r2SCAN predicts that EuSc3B4O12 (C2/c) has a magnetic polarization J of 0.32 T.

r2SCAN+U+rVV10 gives CoAg2Br4 (I-42m) a shortest Co–Br distance of 2.43 Å and a shortest Ag–Br distance of 2.75 Å.

HSE06 predicts that VHgO3 (P-1) has a theoretical electronic band gap of 2.74 eV.

r2SCAN predicts that Ca2Au3Ge2 (C2/m) has a shortest Au–Ge distance of 2.69 Å and a shortest Ca–Ge distance of 3.05 Å.